Calculations on Pb<sub>3</sub>HgSeTe<sub>3</sub> (No. 38) with GGA-PBEsol yield an a of 4.532 Å, a length of lattice vector b of 12.12 Å, a lattice constant c of 9.267 Å, a density of 8.377 g/cm³, a ⟨d<sub>NN</sub>⟩ of 2.900 Å and a shortest interatomic distance of 2.889 Å.

With GGA-PBEsol, we obtain for substitutional Pd on the Cu site (site 1 of 2) in famatinite-type Cu<sub>3</sub>SbSe<sub>4</sub> (1 out of 12) an electronic DOS in a window of about ±0.4 eV centered on the Fermi energy of 0.429 states/eV per atom.

Calculations on an isolated sheet of Sn<sub>2</sub>GeSe<sub>6</sub> (No. 162) (1 ML) with HSE06@PBE yield a calculated E<sub>g</sub> of 1.02 eV.

Calculations on a (001)-oriented film of SrS (t ≈ 9 Å, outermost Sr atoms replaced with Ba) with LDA yield a ⟨d<sub>NN</sub>⟩ of 2.954 Å, a thickness t measured between outermost atomic centres of 6.147 Å and a distance from a substituted site to the nearest host atom in the film of 2.957 Å.

Calculations on the (11-20) surface plane of rhombohedral BiAlO<sub>3</sub> (5.4 Å thin film) with optB88-vdW yield a calculated lowest direct band-gap energy E<sub>dir</sub> of 2.435 eV.

Calculations on Sb8Se3S9 (Pm) with PBE+D3(BJ) yield a V/N of 24.1 A^3/atom.

With r²SCAN+D3(BJ), we obtain for In4TeSeS2 (Pm, monoclinic) a m<sub>e</sub>* of 0.16 m_0.

With GGA-PBEsol, we obtain for Ta<sub>2</sub>N (No. 164) an electronic DOS in a window of about ±0.4 eV centered on the Fermi energy of 0.398 states/eV per atom.